With AM05, we obtain for YTi2N3 in I4/mmm (remark: doubtful: it includes the strain energy of another functional's geometry) an E_f of -1.86 eV per atom. With SevenNet-0+D3(BJ) (machine-learned potential), we obtain for tetragonal CHN an E_f of 0.23 eV per atom. Calculations on Mo3S4 in R-3 with AM05 (remark: doubtful: it includes the strain energy of another functional's geometry) yield an E_f of -0.76 eV per atom. With mBEEF, we obtain for calcium magnesium mercury arsenide (Ca2MgHgAs4) in I-4m2 (remark: doubtful: it includes the strain energy of another functional's geometry) an E_f of -0.71 eV per atom. Calculations on sodium zinc arsenide (Na4ZnAs2) in R-3m with PET-MAD-S 1.6+D3(BJ) (machine-learned potential) yield an E_f of -0.56 eV per atom. Calculations on cobalt silver gallium antimonide (Co2Ag2GaSb) in P-6m2 with MACE-MPA-0 (machine-learned potential) yield an E_f of 0.13 eV per atom. With SevenNet-0 (machine-learned potential), we obtain for the Mn-Pt-Ni compound MnPt2Ni8 in C2/m an E_f of -0.03 eV per atom. With r2SCAN, we obtain for HMnOBr in Cmc21 an E_f of -1.41 eV per atom.